Simulation summary

Crystal; Space group; Case; Functional; Remark; Result
Au12Cu3Zn; P4/mmm; -; HSE06; doubtful; density of states within about 0.4 eV of the Fermi level 0.272 states/eV per atom
L12 VIr₃; -; substitutional Sb impurity at the vanadium site (Sb_V), 1 in every 8 substituted; OFR2; -; density of states within about 0.4 eV of the Fermi level 0.608 states/eV per atom
WCr₂BiO₈; #65; neutral antisite W on the Cr sublattice (W_Cr), 24-atom supercell; OFR2; -; "density of states within about 0.4 eV of the Fermi level 0.202 states/eV per atom; spin polarisation near the Fermi level -34.46 %; net spin moment of the cell 8.008 μB; largest spin moment on one atom 2.710 μB"
La2RuIrP2O2; P-4m2; neutral P vacancy, 32-atom cell; PBEsol; -; density of states within about 0.4 eV of the Fermi level 0.212 states/eV per atom
Ti₅Se₄; #87; substitutional Cr impurity at the Ti site (Cr_Ti) (7-fold site), 1 in every 15 substituted; PBEsol; -; density of states within about 0.4 eV of the Fermi level 0.685 states/eV per atom
Mg₂Au₉; #2; neutral Au vacancy (V_Au) (site 2 of 5), 33-atom supercell; r²SCAN; -; density of states within about 0.4 eV of the Fermi level 0.264 states/eV per atom
Ti₅Ge₃; #162; substitutional In impurity at the Ge site (In_Ge), 1 in every 18 substituted; PBEsol; -; density of states within about 0.4 eV of the Fermi level 0.745 states/eV per atom
IrGe4; P3121; Pt substituting for Ge (site 2 of 3), 1 in 24; AM05; -; density of states within about 0.4 eV of the Fermi level 0.283 states/eV per atom
SrZn₁₁; #141; -; r2SCAN+SOC; -; density of states within about 0.4 eV of the Fermi level 0.181 states/eV per atom
HfZr₁₅S₈; #156; -; r²SCAN; -; density of states within about 0.4 eV of the Fermi level 0.470 states/eV per atom
V2MoSi; P42/mmc; neutral Mo vacancy, 32-atom cell; r2SCAN+D3(BJ)-ATM; doubtful: the average over energy may be far from the value at the Fermi level itself, and can even change the other way; density of states within about 0.4 eV of the Fermi level 0.737 states/eV per atom
Ba₄Ge₂O; #11; substitutional As impurity at the Ge site (As_Ge) (site 2 of 2), doped with 12.5% arsenic; HSE06; -; density of states within about 0.4 eV of the Fermi level 0.255 states/eV per atom
CaMgSn; #129; substitutional Ge impurity at the Sn site (Ge_Sn), 1 in every 8 substituted; PBEsol; -; density of states within about 0.4 eV of the Fermi level 0.244 states/eV per atom
L12 TiCo₃; #221; substitutional Ta impurity at the Ti site (Ta_Ti), 1 in every 8 substituted; vdW-DF-cx; -; "density of states within about 0.4 eV of the Fermi level 1.350 states/eV per atom; spin polarisation near the Fermi level -32.60 %; net spin moment of the cell 14.59 μB; largest spin moment on one atom 0.773 μB"
Co₂AlSi₂; #164; substitutional Be impurity at the Si site (Be_Si), doped with 25% beryllium; LDA; -; density of states within about 0.4 eV of the Fermi level 0.567 states/eV per atom
ZrTaNi₄Si₄; #65; -; LDA; -; "density of states within about 0.4 eV of the Fermi level 0.559 states/eV per atom; energy of mixing from TaNi2Si2 and ZrNi2Si2 in the I4/mmm structure 5.734 meV/atom"
MgAu₁₄Al; #123; neutral Au vacancy (V_Au) (site 5 of 5), 32-atom supercell; PBEsol; -; density of states within about 0.4 eV of the Fermi level 0.321 states/eV per atom
LiIrSn4; Fmmm; Ag substituting for Li, 1 in 4; LDA; -; density of states within about 0.4 eV of the Fermi level 0.265 states/eV per atom
TaMoW2Se8; Pmm2; -; LDA; -; density of states within about 0.4 eV of the Fermi level 0.291 states/eV per atom
Ca₅Zn₂Al; #69; substitutional Sn impurity at the Zn site (Sn_Zn), 1 in every 8 substituted; LDA; -; density of states within about 0.4 eV of the Fermi level 0.873 states/eV per atom
BaZnAl₃; #107; neutral Al self-interstitial (Alᵢ), 45-atom supercell; HSE03; -; density of states within about 0.4 eV of the Fermi level 0.276 states/eV per atom
Ti₂V₃Fe; #166; neutral antisite Ti on the vanadium sublattice (Ti_V), 24-atom supercell; HSE06; -; density of states within about 0.4 eV of the Fermi level 0.739 states/eV per atom
Ni₄Si; #87; substitutional Zn impurity at the Ni site (Zn_Ni), doped with 6.25% zinc; HSE12s; -; density of states within about 0.4 eV of the Fermi level 0.507 states/eV per atom
Sr₂CaNbO₆; #14; neutral O vacancy (V_O) (site 1 of 3), 40-atom supercell; BEEF-vdW; -; density of states within about 0.4 eV of the Fermi level 0.772 states/eV per atom
Sr2Au3Al4Sb; P-4m2; -; rev-vdW-DF2; -; density of states within about 0.4 eV of the Fermi level 0.425 states/eV per atom
Ti₅Se₈; #12; substitutional S impurity at the Se site (S_Se) (site 3 of 3), 1 in every 16 substituted; HSE06; doubtful: the k-mesh, or the interpolation on it, may be too coarse; density of states within about 0.4 eV of the Fermi level 0.399 states/eV per atom
Au₃Ag₂Bi₃; #193; neutral antisite Au on the Ag sublattice (Au_Ag), 32-atom supercell; HSE06; -; density of states within about 0.4 eV of the Fermi level 0.337 states/eV per atom
Y3Sc2; R-3m; neutral Sc vacancy, 35-atom cell; LDA; -; density of states within about 0.4 eV of the Fermi level 1.736 states/eV per atom
Ti₆Rh₈NiPd; #139; -; LDA; doubtful: the average over energy may be far from the value at the Fermi level itself, and can even change the other way; density of states within about 0.4 eV of the Fermi level 0.813 states/eV per atom
InNiGe; #216; -; BEEF-vdW; -; density of states within about 0.4 eV of the Fermi level 0.378 states/eV per atom
SnGe₂Si₄; #1; substitutional Tl impurity at the Sn site (Tl_Sn) (next to 1 Ge, 1 Si and 2 Sn), 1 in every 4 substituted; LDA; -; density of states within about 0.4 eV of the Fermi level 0.075 states/eV per atom
Sc2RhIn8; P4/mmm; neutral In vacancy (site 2 of 3), 33-atom cell; SCAN+rVV10; -; density of states within about 0.4 eV of the Fermi level 0.383 states/eV per atom